Calculated properties

MoW2 (space group Fmmm) | r2SCAN meta-GGA | shear modulus G: 150 GPa | elastic modulus: 387 GPa
(101) Au2O4Sr surface (space group I41/a) | r2SCAN meta-GGA (remark: may be polar) | γ_surf: 1.5 J m⁻²
Ga10Ge2O19 (space group Cmc21) | HSE06 hybrid DFT | average volume per atom: 12 Å3/atom
Sn5Te4Se (space group R-3m) | vdW-DF-cx | ΔE_f: -0.3 eV/atom